Simulation summary

Ni8AgAu (P2/m, No. 10) by PBEsol+SOC (remark: doubtful: it includes the strain energy of another functional's geometry) → E_mix (ref. Ni4Ag and Ni4Au, both R-3m) -6.245 meV per atom